Computed values

MnCoAs [F-43m, cubic]; a learned potential, quasi-harmonic to first order, on a structure that the potential relaxed and DFT didn't; MLIP-predicted CLTE at T = 300 K, averaged over the three axes: 12.1 ppm/K; mean linear thermal expansion coefficient from 300 to 1000 K predicted by a machine-learning potential: 12.9 ppm/K; average Grüneisen parameter at 300 K from a machine-learning potential: 1.63; constant-volume temperature derivative of pressure at 300 K from a machine-learned force field: 4.37 MPa/K; axial thermal expansivity along a at T = 300 K using a machine-learned force field: 12.1 ppm/K; αb (300 K, MLIP): 12.1 ppm/K
HfTaCo [Fmmm, orthorhombic]; a learned potential, quasi-harmonic to first order, on a structure that the potential relaxed and DFT didn't; MLIP-predicted CLTE at T = 300 K, averaged over the three axes: 8.1 ppm/K; average Grüneisen parameter at 300 K from a machine-learning potential: 1.71; constant-volume temperature derivative of pressure at 300 K from a machine-learned force field: 4.12 MPa/K; axial thermal expansivity along a at T = 300 K using a machine-learned force field: 1.8 ppm/K; αb (300 K, MLIP): 25.8 ppm/K; thermal expansion coefficient along the c axis at 300 K from a machine-learned potential: -3.3 ppm/K
Cs2SrNiF6 [Fm-3m]; a learned potential, quasi-harmonic to first order, on a structure that the potential relaxed and DFT didn't; MLIP-predicted CLTE at T = 300 K, averaged over the three axes: 15.6 ppm/K; mean linear thermal expansion coefficient from 300 to 1000 K predicted by a machine-learning potential: 16.8 ppm/K; average Grüneisen parameter at 300 K from a machine-learning potential: 1.34; constant-volume temperature derivative of pressure at 300 K from a machine-learned force field: 2.92 MPa/K; axial thermal expansivity along a at T = 300 K using a machine-learned force field: 15.6 ppm/K; αb (300 K, MLIP): 15.6 ppm/K
Y8CP6 [Fm-3m, cubic]; a learned potential, quasi-harmonic to first order, on a structure that the potential relaxed and DFT didn't; MLIP-predicted CLTE at T = 300 K, averaged over the three axes: 7.7 ppm/K; mean linear thermal expansion coefficient from 300 to 1000 K predicted by a machine-learning potential: 8.3 ppm/K; average Grüneisen parameter at 300 K from a machine-learning potential: 1.28; constant-volume temperature derivative of pressure at 300 K from a machine-learned force field: 2.06 MPa/K; axial thermal expansivity along a at T = 300 K using a machine-learned force field: 7.7 ppm/K; αb (300 K, MLIP): 7.7 ppm/K
hafnium dioxide (HfO2) [P2_1/c, monoclinic]; a learned potential, quasi-harmonic to first order, on a structure that the potential relaxed and DFT didn't; MLIP-predicted CLTE at T = 300 K, averaged over the three axes: 5.5 ppm/K; mean linear thermal expansion coefficient from 300 to 1000 K predicted by a machine-learning potential: 6.7 ppm/K; average Grüneisen parameter at 300 K from a machine-learning potential: 1.20; constant-volume temperature derivative of pressure at 300 K from a machine-learned force field: 3.23 MPa/K [lab value: HfO2 (phase not stated): linear thermal expansion coefficient = 6.5 10⁻⁶/K]
MgCu4Sn [F-43m, cubic]; a learned potential, quasi-harmonic to first order, on a structure that the potential relaxed and DFT didn't; MLIP-predicted CLTE at T = 300 K, averaged over the three axes: 17.2 ppm/K; mean linear thermal expansion coefficient from 300 to 1000 K predicted by a machine-learning potential: 17.8 ppm/K; average Grüneisen parameter at 300 K from a machine-learning potential: 2.01; constant-volume temperature derivative of pressure at 300 K from a machine-learned force field: 5.50 MPa/K; axial thermal expansivity along a at T = 300 K using a machine-learned force field: 17.2 ppm/K; αb (300 K, MLIP): 17.2 ppm/K
ScAl3Se6 [P622, hexagonal]; a learned potential, quasi-harmonic to first order, on a structure that the potential relaxed and DFT didn't; MLIP-predicted CLTE at T = 300 K, averaged over the three axes: 11.9 ppm/K; mean linear thermal expansion coefficient from 300 to 1000 K predicted by a machine-learning potential: 12.5 ppm/K; average Grüneisen parameter at 300 K from a machine-learning potential: 0.46; constant-volume temperature derivative of pressure at 300 K from a machine-learned force field: 0.53 MPa/K; axial thermal expansivity along a at T = 300 K using a machine-learned force field: 14.5 ppm/K; αb (300 K, MLIP): 14.5 ppm/K
Li2VO3 [C2/c, monoclinic]; a learned potential, quasi-harmonic to first order, on a structure that the potential relaxed and DFT didn't; MLIP-predicted CLTE at T = 300 K, averaged over the three axes: 14.3 ppm/K; mean linear thermal expansion coefficient from 300 to 1000 K predicted by a machine-learning potential: 17.6 ppm/K; average Grüneisen parameter at 300 K from a machine-learning potential: 1.23; constant-volume temperature derivative of pressure at 300 K from a machine-learned force field: 3.66 MPa/K
Y8BP6 [Fm-3m, cubic]; a learned potential, quasi-harmonic to first order, on a structure that the potential relaxed and DFT didn't; MLIP-predicted CLTE at T = 300 K, averaged over the three axes: 8.4 ppm/K; mean linear thermal expansion coefficient from 300 to 1000 K predicted by a machine-learning potential: 9.0 ppm/K; average Grüneisen parameter at 300 K from a machine-learning potential: 1.27; constant-volume temperature derivative of pressure at 300 K from a machine-learned force field: 2.01 MPa/K; axial thermal expansivity along a at T = 300 K using a machine-learned force field: 8.4 ppm/K; αb (300 K, MLIP): 8.4 ppm/K